DFT results

| Formula | Space group | System | Theory | Remark | Result |
|---|---|---|---|---|---|
| ThRhSn | P-62m | (11-21) surface | RPBE | - | E_ads(H) from RPBE -0.51 eV; E_ads(S) from RPBE -2.28 eV; DFT-RPBE ΔΔE_ads(H − S) 1.77 eV |
| CeTe2S(010) slab | Cmcm | - | RPBE | - | E_ads(H) from RPBE 1.46 eV |
| MnNi5(131) slab | Cmmm | - | RPBE | - | E_ads(H) from RPBE -0.45 eV; E_ads(O) from RPBE -0.05 eV; DFT-RPBE ΔΔE_ads(H − O) -0.40 eV |
| half-Heusler yttrium palladium bismuthide(100) slab | - | - | RPBE | - | E_ads(H) from RPBE 0.25 eV |
| Ca2ZrO4 | P4_122 | - | RPBE | +0.17 eV on another face | E_ads(H) from RPBE 0.60 eV |
| K3BiAs6Se12(0001) slab | P-3 | - | RPBE | relaxed again to a c axis 14% longer than its try's | E_ads(H) from RPBE 0.99 eV |
| Ta2NbC2(01-15) slab | R-3m | - | RPBE | - | E_ads(H) from RPBE -1.018 eV |
| CuNiSe2(010) slab | P-1 | - | RPBE | - | E_ads(H) from RPBE -0.06 eV |
| chalcopyrite magnesium germanium diphosphide | - | - | RPBE | −0.44 eV on another face | E_ads(H) from RPBE -0.12 eV |
| BaTa2O6 | P-31m | (10-11) surface | RPBE | - | E_ads(H) from RPBE 1.39 eV |
| KCu3Sb2 | C2/m | (001) surface | RPBE | relaxed again to a volume 9% larger than its try's | E_ads(H) from RPBE 0.12 eV; E_ads(S) from RPBE -0.53 eV; DFT-RPBE ΔΔE_ads(H − S) 0.66 eV |
| Cr3Si-type Nb3Sb | - | - | RPBE | - | E_ads(H) from RPBE -0.80 eV |
| Ac2Au2Pb | P4/mbm | - | RPBE | - | E_ads(H) from RPBE -0.207 eV; RPBE adsorption energy of CO -0.48 eV; energy of adsorption of H minus that of CO using the Hammer–Hansen–Nørskov revised PBE (RPBE) functional 0.28 eV |
| Pr3Au5In | Pmn21 | slab: large | RPBE | - | E_ads(H) from RPBE -0.19 eV |
| MnGaSn | I4/mmm | (001) surface | RPBE | - | E_ads(H) from RPBE 0.21 eV |
| CuCr2Te4(100) slab | Fd-3m | - | RPBE | - | E_ads(H) from RPBE 0.16 eV; RPBE adsorption energy of OH 0.32 eV; energy of adsorption of H minus that of OH using the Hammer–Hansen–Nørskov revised PBE (RPBE) functional -0.15 eV |
| HfGe2 | Cmcm | (021) surface | RPBE | - | E_ads(H) from RPBE 0.06 eV; E_ads(Cl) from RPBE -1.27 eV; DFT-RPBE ΔΔE_ads(H − Cl) 1.33 eV |
| Nb3Ni3C | Fd-3m | (111) surface | RPBE | - | E_ads(H) from RPBE -0.744 eV |
| BaMn2O3(010) slab | Immm | - | RPBE | - | E_ads(H) from RPBE 0.33 eV; RPBE adsorption energy of CH3 0.85 eV; energy of adsorption of H minus that of CH3 using the Hammer–Hansen–Nørskov revised PBE (RPBE) functional -0.52 eV |
| ZrRhGe | Pnma | - | RPBE | - | E_ads(H) from RPBE -0.66 eV; energy of adsorption of H minus that of CO using the Hammer–Hansen–Nørskov revised PBE (RPBE) functional 1.06 eV |
| Ni2ZrGe | P63/mmc | (11-20) surface, slab: large | RPBE | - | E_ads(H) from RPBE -0.715 eV |
| full-Heusler Co2FeGe(110) slab | - | - | RPBE | - | E_ads(H) from RPBE -0.56 eV; RPBE adsorption energy of OH -0.14 eV; energy of adsorption of H minus that of OH using the Hammer–Hansen–Nørskov revised PBE (RPBE) functional -0.42 eV |
| PdGeSb(100) slab | P2_1/c | - | RPBE | - | E_ads(H) from RPBE 0.25 eV |
| NiAs-type CuSn(11-22) slab | P6_3/mmc | - | RPBE | - | E_ads(H) from RPBE 0.26 eV |